First-principles data

When normal spinel Mg2TiO4 is calculated with PBE0, the calculated min. direct gap is 7.19 eV and the ρ_calc is 3.64 g/cm^3. In the lab, it shows a density of 3.53 g/cm³ (spinel, X-ray density).

We ran HSE06 on KVO2 [I-42d] and found that its calculated min. direct gap is 1.92 eV.